LaNiC2 (Amm2), r2SCAN structure, axes a < b < c by GGA-PBEsol => ρ₀λ product along a (constant mean free path approximation) 12.3 ×10⁻¹⁶ Ω m², resistivity–mean free path product for transport along b, constant-λ approximation 17.3 ×10⁻¹⁶ Ω m², product of bulk resistivity and electron mean free path for current along c, with constant mean free path 21.1 ×10⁻¹⁶ Ω m², product of bulk resistivity and electron mean free path ρ$_{0λ}$ (constant λ, conductivity averaged over directions) 16.1 ×10⁻¹⁶ Ω m²
tetragonal Cu$_2$LaSi$_2$ (I4/mmm), DFT-r2SCAN optimised crystal structure by r²SCAN => ρ₀λ product along a (constant mean free path approximation) 16.4 ×10⁻¹⁶ Ω m², product of bulk resistivity and electron mean free path for current along c, with constant mean free path 13.5 ×10⁻¹⁶ Ω m², product of bulk resistivity and electron mean free path ρ$_{0λ}$ (constant λ, conductivity averaged over directions) 15.3 ×10⁻¹⁶ Ω m²